r2SCAN on r2SCAN+rVV10 geometries predicts that intact adsorbed CF3COOH on pristine (-111) facet of m-HfO2 (coverage 0.76 per nm²) (remark: at best metastable, as a reacted form is lower; a bond of the surface opens) has a vacuum level with the adsorbate relative to that of the adsorbate-free surface of 0.44 eV.